Ti3C2N (space group P-3m1), (01-12) surface by r²SCAN => surface energy 1.63 J/m2